baddeleyite-type (P21/c) Hf<sub>0.5</sub>Zr<sub>0.5</sub>O<sub>2</sub> with Sn substituting 6.25% of the cations and uncompensated vacancies on 1.56% of the O sites, stress-free, Hf<sub>15</sub>Zr<sub>15</sub>Sn<sub>2</sub>O<sub>63</sub> SQS supercell, one configuration | r2SCAN+rVV10 (remark: not checked against measurements) | B<sub>H</sub>: 164 GPa | G<sub>VRH</sub>: 92 GPa
gas-phase dissociation Ni(MeCp)(OH) → Ni(MeCp) + OH | ωB97M-V//ωB97X-D3(BJ) (remark: not checked against measurements) | 0 K bond dissociation energy: 4.03 eV
beta-Ga<sub>2</sub>O<sub>3</sub> (C2/m), In<sub>Ga</sub>, neutral defects on octahedrally coordinated Ga sites at 1×10²⁰ cm⁻³, lattice constants a > c > b | PBEsol (partly with r2SCAN force constants) + T-matrix and Boltzmann transport (remark: the same calculation in r2SCAN missed its lab check) | lattice thermal conductivity along the a axis at 300 K: 11.7 W/(m K) | lattice contribution to the thermal conductivity along [010] at 300 K: 19.4 W/(m K) | lattice thermal conductivity κ<sub>L</sub> along c* at 300 K: 15.2 W/(m K)
interstitial H in a stack with an a-Al<sub>2</sub>O<sub>3</sub> dielectric and Ru(0001) top and bottom electrodes, 1.1 Å from the outermost atomic plane of the electrode at interface 1, 10.5×10¹³ cm⁻² | DFT-r2SCAN (remark: one site in one model; not checked against measurements) | defect formation energy at the electrode Fermi level, referenced to H<sub>2</sub> molecules: -0.66 eV
amorphous In-Ga-Zn oxide (In:Ga:Zn = 3:1:1), O atom (of a hydroxyl; neighbours In at 2.24 Å (which has 5 O), In at 2.33 Å (6 O), In at 2.37 Å (6 O), Zn at 2.49 Å (5 O); H at 0.972 Å; 0.97 Å from the defect) at interstitial H (charge +1; as a hydroxyl; nearest metals Zn at 2.5 Å, In at 2.7 Å, Zn at 2.7 Å, In at 2.8 Å and Zn at 2.8 Å) | r2SCAN ΔSCF (remark: a learned potential made the glass; without the cell's charged background, about 0.2 eV higher per unit of positive charge) | oxygen 1s core-level binding energy minus its mean value in the film without defects: 1.15 eV
amorphous SiO2 with 4.1 OH per nm², reaction O-[C4H12NSi]* + HfCp(NMe2)3 → O-Hf(C5H5)(NMe2)2* + [C4H12NSi]NMe2 (HfCp(NMe2)3 = (cyclopentadienyl)tris(dimethylamido)hafnium) at a full inhibitor layer of bis(dimethylamino)dimethylsilane (bound by SiMe2(NMe2)2 + H* → SiC4H12N* + C2H7N; 2.1 per nm²), less one molecule per cell,, 1.45 nm² cell | optB88-vdW//r2SCAN+rVV10 (remark: not checked against measurements; one patch of a glass that a learned potential made; the reference layer relaxed to a lower form; the slab has a lower form) | energy of the transition state with respect to the separated reactants: 1.00 eV | E<sub>TS</sub> − E<sub>IS</sub>, with the adsorbed state as initial state (IS): 2.17 eV | energy of the adsorbed products relative to the separated reactants: -0.54 eV | ΔE<sub>r</sub> for non-interacting reactants going to non-interacting products: -0.52 eV
dissociative electron attachment to gas-phase Sn(OH) giving Sn⁻ + OH | r2SCAN-D4//ωB97X-D3(BJ) (remark: not checked against measurements) | thermochemical threshold E<sub>th</sub>(0 K): 2.36 eV
3R-MoS2 (R3m), interstitial Cl | r2SCAN+rVV10 | nearest-neighbour Cl–S distance, charge state +1: 1.91 Å | nearest-neighbour Cl–S distance, charge state -1: 2.49 Å
Mo<sub>3</sub>Al (Pm-3n), (210) surface, outer planes as cut: Mo/Al/Mo/AlMo4 at depths of 0.0/0.6/1.1/1.7 Å | r2SCAN+rVV10//rev-vdW-DF2 (remark: not checked against measurements) | surface formation energy (at mid-range chemical potentials): 3.31 J/m^2
orthorhombic Pbca (antipolar) Hf<sub>0.5</sub>Zr<sub>0.5</sub>O<sub>2</sub> doped with V at a 12.5% cation-site fraction, charge balanced by cation vacancies at a 3.12% cation-site fraction, stress-free, Zr<sub>14</sub>Hf<sub>13</sub>V<sub>4</sub>O<sub>64</sub> SQS supercell, one configuration | r2SCAN+rVV10 | V/N<sub>cation</sub>: 32.68 Å^3
Ga(NMe2)3 adsorbed on hydroxylated wurtzite ZnO(0001), with 5.6 bridging OH per nm², coverage 0.92 per nm², intact | r2SCAN+rVV10 (remark: not checked against measurements; the slab has an unscreened polarization field; counts from the monomer, though the vapour can be largely dimers; a bond of the surface opens) | adsorption energy, negative when adsorption is favourable: -3.71 eV
the gas-phase dissociation Ni(CO)2(py) → Ni(CO)2 + pyridine, py: pyridine | ωB97M-V//ωB97X-D3(BJ) (remark: not checked against measurements) | 0 K bond dissociation energy: 1.00 eV
ScAl7N8 (Cm), Hf on Sc's site, an ordered alloy | DD-RSH-CAM (remark: a lower state may be missing; a further charge may be stable; this method missed its lab check) | maximum stable charge state: 1 e
wurtzite CoO(0001) with 5.7 bridging OH per nm² (a model of cobalt's native oxide), MoCl5 adsorbed on a full inhibitor layer of butanethiol (bound by BuSH + OH* → C4H9S* + H2O; 5.7 per nm²), 1.40 nm² cell | HSE06-D3(BJ)//r2SCAN+rVV10 (remark: not checked against measurements; its electronic state is in doubt) | E<sub>ads</sub> of the molecule (negative = bound): -0.32 eV
adsorbed MoO<sub>2</sub>Cl<sub>2</sub> + adsorbed Si → adsorbed MoO<sub>2</sub>Cl + adsorbed SiCl on Si-terminated Mo<sub>5</sub>Si<sub>3</sub>(110) | rev-vdW-DF2 | length of the breaking Mo-Cl bond in the transition state: 4.17 Å | Cl–Si distance in the transition state, forming bond: 2.16 Å | transition-state imaginary-mode wavenumber with immobile slab atoms, sign dropped: 50 1/cm | q<sub>ads</sub>(TS), net Bader charge: -1.77 e | ZPE correction to E<sub>a</sub>,fwd: -0.03 eV
one H atom captured in an O vacancy in a-InGaZnO_x (In:Ga:Zn = 2:1:1), -1 charge state, H–In bond lengths 1.82 Å and 2.07 Å, shortest H···O distance 2.61 Å | DFT-r2SCAN (remark: a learned potential made the glass; this method's wavenumbers just missed their lab check) | largest harmonic wavenumber of the hydrogen vibrations: 1464 1/cm | net charge on H by Bader partitioning: -0.42 e
OH-covered m-HfO<sub>2</sub>(-111) (terminal hydroxyls: 2.3 nm⁻², bridging hydroxyls: 2.3 nm⁻²), reaction aniline → NHPh* + H* (by N-H scission), 1.31 nm² periodic slab model | rev-vdW-DF2//r2SCAN+rVV10 (remark: r2SCAN+rVV10 missed its lab check on barriers; the adsorbed and transition states count from slightly different forms of the surface; the reference surface relaxed to a lower form; the surface rearranged as it relaxed) | E<sub>TS</sub> − E<sub>IS</sub>, with the adsorbed state as initial state (IS): 0.88 eV
N adatom overlayer on Rh(211), periodic surface cell of 1.07 square nanometres | RPBE//rev-vdW-DF2 (remark: the surface itself rearranges; at best metastable in rev-vdW-DF2) | integral formation energy per adsorbate at 16.9 nm⁻², referred to gaseous N<sub>2</sub>: 1.01 eV
H_i near the SiO<sub>2</sub>/4H-SiC(1-100) interface, 2.9 Å into the 4H-SiC from interface 1, bonded to 1 C + 1 Si at charge +1, bonded to 3 Si at charge -1, Fermi level at the VBM of 4H-SiC, against H2 molecules | HISS (remark: one site in one model; not checked against measurements) | defect formation energy in charge state +1: 0.12 eV | defect formation energy in charge state 0: 2.94 eV
neutral aqueous hydrolysis of SiF<sub>3</sub>–OSi(OSiH<sub>3</sub>)<sub>3</sub> (a cluster mimicking SiO<sub>2</sub>) at the Si–O bond, 3 additional explicit water molecules, pure water, associative mechanism | r2SCAN-D4/SMD//B3LYP-D4 (remark: this method missed its lab check) | reactant-complex free energy at 25 °C, referenced to the free reactants: 9.0 kJ mol⁻¹ | ΔG of TS1 for Si-O bond formation at 25 °C with respect to the separate reactants: 21.3 kJ mol⁻¹ | ΔG for forming the first intermediate, an adduct, from the separate reactants at 25 °C: -3.2 kJ mol⁻¹ | ΔG‡(TS2, H transfer) measured from the separated reactants at 25 °C: 0.4 kJ mol⁻¹ | G<sub>rel</sub> of intermediate 2 (adduct, 25 °C, reference: reactants at infinite separation): -10.9 kJ mol⁻¹ | ΔG(separated reactants → H-transfer TS3) at 25 °C: 10.0 kJ mol⁻¹
gaseous OCH3⁻, singlet, anion of: methoxy radical | ωB97X-D3(BJ) | ZPE correction: 0.971 eV | lowest harmonic vibrational frequency: 1165 1/cm | ω<sub>max</sub> (harmonic): 2660 1/cm
a-Al<sub>2</sub>O<sub>3</sub> (7.2 OH/nm²), reaction O-H* + MoOCl4 → O-MoOCl3* + HCl at a full inhibitor layer of ethanol (bound by EtOH + OH* → C2H5O* + H2O; 5.4 per nm²), cell footprint 1.11 nm², gas pressure set to 10 Pa | transition-state theory on optB88-vdW//r2SCAN+rVV10 (remark: not checked against measurements; an unconfirmed saddle; one patch of a glass that a learned potential made; the separated products may be too high; the slab has a lower form; with estimated vibrations) | log₁₀ of the net reaction rate per surface site (s⁻¹) at 250 °C, side reactions ignored: 1.5 | log₁₀ of the net reaction rate per surface site (s⁻¹) at 400 °C, side reactions ignored: 1.1 | log₁₀ of the net reaction rate per surface site (s⁻¹) at 550 °C, side reactions ignored: 1.0
AlI3 adsorbed on Al/Ni-terminated NiAl(110) | detailed balance with unit sticking on RPBE//rev-vdW-DF2 (remark: the same calculation in rev-vdW-DF2 missed its lab check on binding energies) | log10 of the desorption rate constant in s⁻¹ at 200 °C: 8.8 | log10 of the desorption rate constant in s⁻¹ at 300 °C: 10.2 | log10 of the desorption rate constant in s⁻¹ at 400 °C: 11.1
w-AlN:Ga with Ga at 16.7% of cation sites, fully relaxed, one Al<sub>40</sub>Ga<sub>8</sub>N<sub>48</sub> SQS, uniform switching through the layered hexagonal (P6_3/mmc) structure | DFT-PBEsol (remark: the same calculation in r2SCAN+rVV10 missed its lab check; real films switch at far lower fields) | E<sub>c</sub> (intrinsic, max. path slope, forward): 32.4 MV/cm | backward-switching intrinsic E<sub>c</sub>, from the steepest gradient of the energy–polarization path: 32.4 MV/cm